Computed values

crystal; symmetry; system; functional; ²⁵Mg NQCC [MHz]; net unpaired spin inside the atomic Voronoi polyhedron [electrons]
MgO; Fm-3m; Ag on Mg's site, charge 0, spin 1/2, about D4h symmetry, nucleus: Mg with 6 O at 2.08 to 2.10 Å, 4.22 Å from the atom with the most spin, mean of 2 alike; PBEsol on HSE06 geometries; 0.77; 0.009